With DFT-r2SCAN, we obtain for cubic CuFeCr₄Se₄S₄ (F4̄3m, no. 216) an energy above hull of 22 meV/atom, a cohesive energy of 3.99 eV/atom and a density of 4.83 g/cm³. Calculations on monoclinic K₂GeSeS₂ (C2/m, no. 12) with r2SCAN+rVV10 yield an energy above hull of 0.0 meV/atom, a cohesive energy of 3.54 eV/atom and a density of 2.86 g/cm³.